{"formula": "MoRh₆Sn", "sg": "P4/mmm", "xc": "DFT (PBEsol)", "V/N [Å3/atom]": 14.3}